Computed values

monoclinic Sr₃RhCu₃ (C2/m, no. 12)
functional: r2SCAN meta-GGA
field gradient Vzz (Rh): 2.34 ×10²¹ V/m²
field gradient's asymmetry (Rh): 0.93

trigonal LaHfNi₂Si₂ (P3̄m1, no. 164)
functional: r2SCAN meta-GGA
field gradient Vzz (Si): 2.68 ×10²¹ V/m²
field gradient's asymmetry (Si): 0.00

rhombohedral BaPt(BO₃)₂ (R3̄, no. 148)
functional: r2SCAN meta-GGA
field gradient Vzz (Ba): -17.8 ×10²¹ V/m²
field gradient's asymmetry (Ba): 0.00
quadrupole coupling size (Ba): 102 MHz
highest NQR line (Ba): 50.8 MHz
field gradient Vzz (B): 2.73 ×10²¹ V/m²
field gradient's asymmetry (B): 0.00

NdAuSn (P63/mmc)
functional: r2SCAN meta-GGA
field gradient Vzz (Sn): -5.06 ×10²¹ V/m²
field gradient's asymmetry (Sn): 0.00